Calculated properties

| formula | symmetry | theory | result |
|---|---|---|---|
| cubic Y3ZnC | Pm-3m, cubic | r²SCAN | wavelength (dip in reflectance) 700 nm; reflectance (dip in reflectance) 36 % |
| monoclinic NaTlAs2O6 | C2/c, monoclinic | r²SCAN | computed least direct gap with spin-orbit coupling 3.62 eV |
| BaGa2Ge2O8 | C2/c | r²SCAN | hydrostatic bulk modulus 72.9 GPa |
| tetragonal Ni2RhZnN | P4/mmm, tetragonal | r²SCAN | permittivity at 633 nm (ε1) -0.75; permittivity at 633 nm (ε2) 13 |
| monoclinic RbCaMnCl6 | C2, monoclinic | r2SCAN+U+rVV10 | effective density of valence states at 300 K 9.5e+20 per cm³; distance to the next valence band of its spin 0.54 eV; distance to the valence top of the other spin 0.62 eV |
| tetragonal NaFeBr4 | P-42c, tetragonal | r2SCAN+U+rVV10 | volume 34.9 Å³ per atom |
| cubic Y2C | Fd-3m, cubic | r²SCAN | electrons per atom (filled shells, Y 4d) 1.9; electrons per atom (filled shells, C 2p) 3.4; band centre from the Fermi level (filled shells, C 2p) -2.06 eV |
| orthorhombic La2In3Sn | Pmm2, orthorhombic | r²SCAN | interband ε2 (3 eV) 16; interband ε2 (5 eV) 8.3 |
| monoclinic Cs2ThO3 | C2/m, monoclinic | r2SCAN + spin-orbit coupling | valence spin splitting 0.00 meV; valence spin splitting coefficient α 0.00 eV Å; conduction spin splitting 0.00 meV; conduction spin splitting coefficient α 0.00 eV Å |
| tetragonal CsAg2Hg2F7 | I4/mmm, tetragonal | r²SCAN | field gradient Vzz (Cs) -3.29 ×10²¹ V/m²; field gradient's asymmetry (Cs) 0.00; quadrupole coupling size (Cs) 0.273 MHz; highest NQR line (Cs) 0.059 MHz; field gradient Vzz (Ag) 2.85 ×10²¹ V/m²; field gradient's asymmetry (Ag) 0.00 |
| orthorhombic Sr3Ni6As4P2 | Immm, orthorhombic | r²SCAN | mean Bader basin volume (Sr) 17.8 Å³; mean Bader basin volume (Ni) 13.0 Å³; mean Bader basin volume (As) 23.2 Å³; mean Bader basin volume (P) 18.0 Å³ |
| rhombohedral SrTi(BO3)2 | R-3, rhombohedral | HSE06 | computed least direct gap 4.95 eV; computed band gap with spin-orbit coupling 4.83 eV |